Calculated properties

- Cd$_4$Hg$_2$Se$_5$Te in Cm, neutral Hg vacancy (next to 3 Se and 1 Te), 36-atom cell, from the pure elements: r²SCAN (remark: doubtful) E$_{form}$ 2.15 eV